Simulation summary

monoclinic CaVAsO$_6$ (Cm) by r2SCAN => shortest distance from O to its first shell of neighbours 1.624 Å, longest distance from O to its first shell of neighbours 1.955 Å
monoclinic TaNbO$_5$ (P2/m) by PBEsol => shortest distance from O to its first shell of neighbours 1.868 Å, longest distance from O to its first shell of neighbours 2.144 Å
monoclinic Mg$_2$Zn$_5$O$_7$ (Cm) by PBEsol => shortest distance from O to its first shell of neighbours 1.964 Å, longest distance from O to its first shell of neighbours 1.985 Å
monoclinic YNbO$_4$ (P2/c) by PBE => shortest distance from O to its first shell of neighbours 1.867 Å, longest distance from O to its first shell of neighbours 1.979 Å
monoclinic WMoO$_6$ (P2$_1$/m), at a pressure of 8 GPa by PBE (remark: doubtful) => shortest distance from O to its first shell of neighbours 1.716 Å
monoclinic PtNiO$_4$ (C2/m) by PBE+D3(BJ) => shortest distance from O to its first shell of neighbours 1.895 Å, longest distance from O to its first shell of neighbours 2.023 Å
orthorhombic Ba$_2$BiNbO$_6$ (Amm2) by r2SCAN (remark: doubtful) => shortest distance from O to its first shell of neighbours 1.857 Å, longest distance from O to its first shell of neighbours 2.283 Å
Pb2MoO5 (C2/m) by PBEsol => shortest distance from O to its first shell of neighbours 1.766 Å, longest distance from O to its first shell of neighbours 2.304 Å